V_O + N near the interface of a-SiO2 on a-InGaZnO4 (model 2), 0.5 Å into the a-InGaZnO4 from interface 1 by TASK (remark: one site in one model; shallow levels aren't counted; the passivant doesn't stay bonded at the defect; includes a wider rearrangement of the stack; a more oxidized form may be more stable; a charge that is stable in HSE06 wasn't tried in r2SCAN) -> stable charge state at the VBM of amorphous InGaZnO4 5 e